DFT results

PuRh3 in Pm-3m
functional: GGA-PBEsol
lattice constant a: 3.935 Å
observed: a = 4.008 Å (AuCu3 type)

Y2Pt4InGe3 in C222, Si on the Ge site (8-fold site), substituted fraction x = 1/9
functional: GGA-PBEsol
lattice constant a: 5.758 Å
lattice constant b: 5.796 Å
lattice constant c: 11.11 Å
mean distance from the doped site to its 8 nearest neighbours: 2.713 Å
change in volume per atom: -0.385 %